[r2SCAN] tetragonal LaP₂Rh₅Sb [P4/mmm, #123]: La-5d N(E_F) per eV per La atom = 0.22, La-4f N(E_F) per eV per La atom = 0.050, Rh-4d N(E_F) per eV per Rh atom = 0.27, Sb-5s N(E_F) per eV per Sb atom = 0.089, Sb-5p N(E_F) per eV per Sb atom = 0.15, P-3p N(E_F) per eV per P atom = 0.26
[r2SCAN] orthorhombic Cu₂Pd₈S [Immm, #71]: Pd-4d N(E_F) per eV per Pd atom = 0.60, Cu-3d N(E_F) per eV per Cu atom = 0.33, S-3p N(E_F) per eV per S atom = 0.55
[r2SCAN] tetragonal MnPd₁₄W [P4/mmm, #123]: W-5d N(E_F) per eV per W atom = 1.00, Mn-3d N(E_F) per eV per Mn atom = 0.18, Pd-4d N(E_F) per eV per Pd atom = 0.75
[r2SCAN] tetragonal LaScZn [P4/nmm, #129]: La-5d N(E_F) per eV per La atom = 0.83, La-4f N(E_F) per eV per La atom = 0.11, Sc-3d N(E_F) per eV per Sc atom = 0.89, Zn-3d N(E_F) per eV per Zn atom = 0.016
[r2SCAN] cubic CuPd₂Sn [Fm-3m, #225]: Pd-4d N(E_F) per eV per Pd atom = 0.25, Cu-3d N(E_F) per eV per Cu atom = 0.12, Sn-5s N(E_F) per eV per Sn atom = 0.075, Sn-5p N(E_F) per eV per Sn atom = 0.49
[r2SCAN] Mg2Au4InSn [R-3m]: Au-5d N(E_F) per eV per Au atom = 0.057, In-5s N(E_F) per eV per In atom = 0.12, In-5p N(E_F) per eV per In atom = 0.38, Sn-5s N(E_F) per eV per Sn atom = 0.083, Sn-5p N(E_F) per eV per Sn atom = 0.37
[r2SCAN] orthorhombic Co₆PdTi₅ [Cmmm, #65]: Ti-3d N(E_F) per eV per Ti atom = 0.56, Co-3d N(E_F) per eV per Co atom = 0.29, Pd-4d N(E_F) per eV per Pd atom = 0.27
[r2SCAN] La3Au2 [I4/mmm]: La-5d N(E_F) per eV per La atom = 1.04, La-4f N(E_F) per eV per La atom = 0.12, Au-5d N(E_F) per eV per Au atom = 0.096
[r2SCAN] monoclinic AuPd₁₂Pt₅ [C2/m, #12]: Pd-4d N(E_F) per eV per Pd atom = 1.23, Pt-5d N(E_F) per eV per Pt atom = 1.47, Au-5d N(E_F) per eV per Au atom = 0.39
[r2SCAN+rVV10] orthorhombic Ag₃Cl₈Pt [C222, #21]: Ag-4d N(E_F) per eV per Ag atom = 0.81, Pt-5d N(E_F) per eV per Pt atom = 0.097, Cl-3p N(E_F) per eV per Cl atom = 0.37
[r2SCAN] monoclinic Al₂Cu₂Ni₃ [C2/m, #12]: Ni-3d N(E_F) per eV per Ni atom = 0.68, Cu-3d N(E_F) per eV per Cu atom = 0.093, Al-3p N(E_F) per eV per Al atom = 0.28
[r2SCAN] Ta5Ru6Ga [Immm]: Ta-5d N(E_F) per eV per Ta atom = 0.85, Ru-4d N(E_F) per eV per Ru atom = 0.69, Ga-4s N(E_F) per eV per Ga atom = 0.037, Ga-4p N(E_F) per eV per Ga atom = 0.12
[r2SCAN] orthorhombic Ag₅Ca₆Sb [Immm, #71]: Ca-3d N(E_F) per eV per Ca atom = 0.43, Ag-4d N(E_F) per eV per Ag atom = 0.022, Sb-5s N(E_F) per eV per Sb atom = 0.015, Sb-5p N(E_F) per eV per Sb atom = 0.14
[r2SCAN] cubic CaMgZn₄ [F-43m, #216]: Ca-3d N(E_F) per eV per Ca atom = 0.57, Zn-3d N(E_F) per eV per Zn atom = 0.007
[r2SCAN] tetragonal Ru₂ScV [P4/mmm, #123]: Sc-3d N(E_F) per eV per Sc atom = 0.15, V-3d N(E_F) per eV per V atom = 0.50, Ru-4d N(E_F) per eV per Ru atom = 0.16
[r2SCAN] ScCu2Zn [Fm-3m]: Sc-3d N(E_F) per eV per Sc atom = 1.25, Cu-3d N(E_F) per eV per Cu atom = 0.13, Zn-3d N(E_F) per eV per Zn atom = 0.011